Computed values

## 2H-AlN, C on the N site complexed with Li on the Al site, charge -2, C3v symmetry, local vibrational mode: the only one, mostly of atoms other than the defect's C and Li, in a phonon gap
HSE06 at r2SCAN's lattice results
remark: its lab check passed, but had no case like this
ω_harm: 593 cm⁻¹

## monoclinic O2Zr, N on the O site complexed with N on the O site, charge +1, spin 1/2, on the O site with 3 Zr at a mean 2.09 Å and the O site with 3 Zr at a mean 2.09 Å, about C1 symmetry, nucleus: Zr with 6 O at 2.09 to 2.27 Å and 1 N at 2.22 Å, 3.03 Å from the atom with the most spin
PBEsol on HSE06 geometries results
remark: the isotropic part is numerically unsure by about 3 MHz; the isotropic part lacks core polarization
a_iso(⁹¹Zr): -59.5 MHz

## MgSe4Zn3 in P-43m, As on the Se site, alloy with an ordered atomic arrangement
r2SCAN with HSE06 band edges results
remark: a charge may not be stable; a further charge may be stable; this method missed its lab check
maximum stable charge state, q_max: 2 e

## bare cobalt (0001) substrate, band of the C-C stretch of CH3 bonded to C (mixed with the rock of CH3 bonded to C; skeletal bend at S bonded to C and three Co; one mode per cell) at the reacting site after the step EtSH → SEt* + H* (EtSH dissociates at a bond to H), 0.8 nm² per periodic cell
r2SCAN+rVV10 results
remark: the product may have lower forms
participation of the named motion in the band: 61 %

## β-Si3N4(0001) with 6.0 NH2/nm² and 6.0 NH/nm², band of the bend of NH bonded to two Si (the 3rd highest in wavenumber of 3 such; one mode per cell) at the reacting site after the step N-H* + HfBr4 → N-HfBr3* + HBr, 1.5 nm² per periodic cell
r2SCAN+rVV10 results
remark: such values missed their lab check in r2SCAN+rVV10; the product may have lower forms
harmonic vibrational wavenumber ν̃: 792 cm⁻¹

## solid In(tBu)3, molecular solid crystallizing in P21/c, primitive cell containing 4 formula units
rev-vdW-DF2 results
remark: this method missed its lab check on differences between like compounds; probably too high, as the crystal has no thermal expansion or disorder; a very soft mode may overstate the entropy and pressure
entropy of sublimation at 298 K and 1 bar: 230 J/(mol K)

## rock salt Al0.75Sc0.25N with Zn on 2.08% of the cation sites and Hf on 2.08% of the cation sites, stress-free, one quasi-random Al34Sc12HfZnN48 cell
r2SCAN+rVV10 results
cell volume per cation: 18.39 Å3

## ZB AsGa, As on the Ga site complexed with Te on the As site, charge 0, spin 1/2, about C3v symmetry, nucleus: As with 3 Ga at 2.44 to 2.45 Å and 1 As at 2.51 Å, 2.51 Å from the atom with the most spin, mean of 3 alike
PBEsol on HSE06 geometries results
quadrupole coupling constant e²qQ/h of ⁷⁵As: 59.6 MHz
spin density integrated over the atom's Voronoi cell: 0.077 electrons

## ruthenium diffusing along a symmetric Σ3 (112)[1-10] tilt boundary in FCC copper
GGA-PBEsol results
remark: the same calculation in r2SCAN missed its lab check
energy barrier for migration along [1-10] of the pair formed by Ru on a Cu site and a Cu vacancy: 0.74 eV
energy barrier for migration along [11-1] of the pair formed by Ru on a Cu site and a Cu vacancy: 1.08 eV
energy barrier for Ru interstitial or interstitialcy migration along [11-1]: 1.08 eV

## CSi in P63mc, Ta_Si at the Si core of the vacancy-type Frank partial dislocation, 4H polytype, b = 1/4[0001], line direction ⟨11-20⟩, fault plane (0001), lowest-energy core found, one defect every 12.3 Å along the line
r²SCAN results
nearest-neighbour distance of Ta in the bulk, charge state +1: 2.02 Å
Löwdin charge of Ta in the bulk, charge state +1: 1.27 e

## a-Ga-Zn-O (cation ratio Ga:Zn = 5:1), O atom (bonded to 3 Ga; 2.99 Å from the defect) at an O vacancy (charge 0; the missing O was bonded to 3 Ga; nearest metals Ga at 1.5 Å, Ga at 1.5 Å, Ga at 2.0 Å, Ga at 3.2 Å and Zn at 3.3 Å)
HSE06 on r2SCAN geometries results
remark: such values missed their lab check; a learned potential made the glass
¹⁷O quadrupole coupling C_Q (eQV_zz/h): 4.69 MHz

## W(110), with half a layer of O in threefold hollows (2×1), surface W atom (bonded to H, 2 O and 10 W; 1.1 Å below the adsorbate-free surface's top heavy atom) beside the adsorbed product of the step NH3 → NH2* + H* (NH3 dissociates at a bond to H), coverage 0.88 per nm²
r2SCAN+rVV10 results
remark: the product may have lower forms
d(W–H): 1.93 Å
shortest W-O bond distance: 2.04 Å
largest bond length d(W–O): 2.10 Å
shortest W–W bond length: 2.63 Å
longest W–W bond length: 3.21 Å

## elementary step H2(ads) + Cl(ads) → HCl(ads) + H(ads) on Al/Ir-terminated IrAl(110) at a precoverage of 7.8 Cl nm⁻², slab cell with a surface area of 1.02 nm²
rev-vdW-DF2 results
remark: this method missed its lab check on clean surfaces' barriers; the layer rearranges into a higher form than its reference, and a lower one may exist; the clean surface's value is doubtful; it binds differently on the clean surface
transition-state destabilization relative to the clean surface, both energies referenced to the gas (positive = less stable): 0.79 eV

## amorphous phase of In-Ga-Zn-O with 2:1:1 cation stoichiometry, O atom (neighbours In at 2.15 Å (which has 5 O), In at 2.23 Å (5 O), In at 2.27 Å (6 O), In at 2.27 Å (6 O)), defect-free quenched configuration #7, spectral broadening 1 eV, measured ZnO peak used as the energy calibration standard
LAK with a full core hole on r2SCAN geometries results
remark: such values missed their lab check; a learned potential made the glass
oxygen K-edge photoabsorption onset (defined by σ reaching 0.25 Mb): 531.23 eV
normalized first moment of the O K-edge XAS spectrum over 528–548 eV: 538.20 eV
location of the 1st of 4 maxima in the O K-edge absorption cross-section: 532.8 eV
energy position of oxygen K-edge XANES peak 2 of 4: 536.1 eV
photon energy at the 3rd of 4 O K-edge absorption maxima: 538.8 eV
location of the 4th of 4 maxima in the O K-edge absorption cross-section: 547.2 eV

## amorphous InGaZnO4 cooled from the melt at 3 K/ps, O atom (bonded to 2 In, 1 Ga and 1 Zn; 3.41 Å from the defect) at interstitial H (charge +1; as a hydroxyl; nearest metals Ga at 2.4 Å, Zn at 2.5 Å, In at 2.6 Å, In at 3.1 Å and Zn at 3.1 Å)
r²SCAN results
remark: such values missed their lab check; a learned potential made the glass
¹⁷O quadrupole coupling C_Q (eQV_zz/h): 1.52 MHz
asymmetry η_Q of the quadrupole coupling tensor: 0.71

## A-type La2O3, vanadium on the La site, charge q = 0, electron spin 1, symmetry ≈ C_3v
r2SCAN on HSE06 geometries results
N↑ − N↓ summed over all La atoms: 0.03 electrons
N↑ − N↓ summed over all O atoms: 0.13 electrons
N↑ − N↓ summed over all V atoms: 1.83 electrons

## clean AlAs(001)-c(4×4)β, reaction PH2C(CH3)3(g) → PHC(CH3)3* + H* (dissociative adsorption) at the two atoms of one dimer (bare As and bare As), the dimer sits at the centre of its block, 1.28 nm² lateral cell
HSE06-D3(BJ)//r2SCAN+rVV10 results
remark: r2SCAN+rVV10 missed its lab check on barriers; other bonds change too
backward energy barrier: 0.61 eV

## HfO4Si in I41/amd, Sc on the Hf site, spin state with total moment 2 μB for defect charge +1 and 1 μB for defect charge 0
DD-r2SCAN results
remark: the same atoms are lower as another defect
offset ΔQ of the potential energy curve minima for charge states +1 and 0: 2.65 amu^½ Å
maximum atomic displacement between charge states +1 and 0: 0.17 Å

## hydroxylated monoclinic HfO2(001), with 7.6 bridging OH per nm², band of the antisymmetric Hf-O stretch of OH bonded to two Hf (3 modes per cell) at the reacting site before the step O-H* + (O)2HfCl2* → (O)3HfCl* + HCl (earlier: HfCl4 binds at O-H and loses Cl as HCl, then the grafted group loses Cl as HCl to another O-H; one surface proton had also moved), 1.1 nm² cell
r2SCAN+rVV10 results
remark: such values missed their lab check in r2SCAN+rVV10; less sure, as it couples to atoms that were held
ν̃_harm of the band's lowest-wavenumber component: 497 cm⁻¹
harmonic vibrational frequency of the band's highest mode: 544 cm⁻¹

## bare Ta(110), ordered monolayer of the carboxylic acid C8H8O2 (R-COOH → RCOO* + ½ H2, R = benzyl), 5.21 molecules per nm², 2 per cell
BEEF-vdW on rev-vdW-DF2 geometries results
remark: not checked against measurements; a carboxylate has bent over, and binds through its carbon too
energy change per molecule on reaction of the gas with the uncoated surface (negative if energy is released): -2.38 eV

## SiGe (F-43m) with O on 3.12% of the Ge sites (7.3×10²⁰ cm⁻³), ordered alloy, periodic array of neutral dopants, at the undoped r2SCAN lattice, site symmetry mm2, no spin-orbit coupling
r²SCAN results
remark: not checked against measurements
calculated center of gravity of the in-gap impurity band relative to the valence-band maximum: 0.50 eV
calculated energy of the in-gap impurity band bottom with respect to the valence band edge: 0.26 eV
calculated upper edge of the dopant-induced band in the gap with respect to the valence-band maximum: 0.77 eV
electron occupancy of the impurity band in the bandgap: 0.0 %
in-gap IB weight on O: 2 %
weight of the in-gap impurity band on the neighbors of O: 40 %

## pristine (110) surface of rutile SnO2, ordered monolayer of the alcohol C8H18O (R-OH → RO* + H*, R = octyl, H* on a surface anion), packing density 3.11 molecules/nm², 2 per supercell
rev-vdW-DF2 results
remark: sensitive to the slab's thickness
n(gauche) for the tail bonds: 0 per cell
average number of bonds to the surface: 1 per molecule
mean bonding distance between oxygen in the molecule and tin in the surface: 2.08 Å

## the first intermediate in the aqueous cleavage of the Si-Si bond of Si(OH)3-SiH2PH2 (a cluster model of phosphorus-doped silicon) by HF, 3 further explicit waters, etchant at 1 mol/L, associative path; at this point: adduct
ωB97M-V/SMD//B3LYP-D4 results
Wiberg bond order between the central Si and the leaving Si: 0.85
q_IAO(central Si): 1.56 e
q_IAO(leaving Si): 0.27 e
Wiberg bond index of the newly formed Si–F bond: 0.45

## Si adatom on V(110)
GGA-PBEsol results
remark: the same calculation in r2SCAN+rVV10 missed its lab check on barriers
E_a for hopping along the fast-diffusion direction: 0.219 eV

## a-In-Zn-O (cation ratio In:Zn = 1:5), O atom (of a hydroxyl; neighbours Zn at 1.94 Å (which has 4 O), Zn at 2.03 Å (4 O), Zn at 2.26 Å (4 O); H at 0.983 Å; 0.98 Å from the defect) at interstitial H (charge +1; as a hydroxyl; nearest metals Zn at 2.2 Å, Zn at 2.4 Å, Zn at 2.4 Å, Zn at 2.7 Å and In at 2.7 Å)
r²SCAN results
remark: such values missed their lab check; a learned potential made the glass; includes a lasting rearrangement of the glass; the sign means little, as η is near 1
¹⁷O quadrupole coupling C_Q (eQV_zz/h): 4.59 MHz
asymmetry η_Q of the quadrupole coupling tensor: 0.85

## initially bare Ge(100), with buckled dimers (p(2×2)), then modified (added HCl: 0.8 per nm²), recoil ejection of GeCl from the surface, kick along the outward normal to the group GeCl as a whole, which has 3 Ge-Ge bonds to the surface and whose Ge lies 2.04 Å below the highest atom, 1.28 nm² cell at 0 K, one trajectory after a recoil of 6.716 eV
r2SCAN molecular dynamics results
largest displacement of any substrate atom when the GeCl fragment breaks free of the surface: 1.45 Å

## H(ads) on Rh(100)
RPBE//rev-vdW-DF2 results
remark: the same calculation in rev-vdW-DF2 missed its lab check
formation energy referenced to gas-phase H2: -0.37 eV

## reactant complex of the gas-phase abstraction Si(CH3)3(N(CH3)2) + Br → Si(CH2)(CH3)2(N(CH3)2) + HBr, multiplicity = 2
ωB97M-V//ωB97X-D3(BJ) results
remark: not checked against measurements
H − H(separated reactants) at 298 K: -61.7 kJ mol⁻¹

## wurtzite GaN in P63mc, Ca on the Ga site complexed with Cd on the Ga site, charge -1, spin 1/2, about Cs symmetry, nucleus: Ga with 4 N at 1.94 to 1.96 Å, 3.34 Å from the atom with the most spin
HSE results
remark: the isotropic part lacks core polarization
⁶⁹Ga A-tensor eigenvalue of least magnitude: -6.47 MHz
⁶⁹Ga A-tensor eigenvalue of intermediate magnitude: -7.66 MHz
⁶⁹Ga principal hyperfine coupling constant (largest in magnitude): -8.08 MHz

## MoF6 adsorbate on hydroxylated hexagonal wurtzite ZnO(10-10) with surface densities of 3.0 nm⁻² terminal OH, 3.0 nm⁻² bridging OH and 3.0 nm⁻² H2O, 0.75 intact molecules per nm²
ωB97M-V//r2SCAN+rVV10 results
remark: not checked against measurements; at best metastable, as a reacted form is lower in r2SCAN+rVV10; a bond of the surface opens
E_ad (negative values indicate attraction to the surface): -1.88 eV

## SiBr3N(CH3)2 bound to the Si-terminated (210) face of HfSi (unit cell with b < c < a)
detailed balance with unit sticking on optB88-vdW//rev-vdW-DF2 results
remark: the same calculation in rev-vdW-DF2 missed its lab check on binding energies
log10 of the thermal desorption rate constant k_des in s⁻¹ at 200 °C: 5.4
log10 of the thermal desorption rate constant k_des in s⁻¹ at 300 °C: 7.5
log10 of the thermal desorption rate constant k_des in s⁻¹ at 400 °C: 9.0

## one Sc atom on a free-standing 1H-TaS2 sheet with an O impurity on one S site of the upper surface, at its adsorption site for approach from above
rev-vdW-DF2 results
remark: the same calculation in r2SCAN+rVV10 missed its lab check
height relative to the layer mid-plane (negative below): 2.42 Å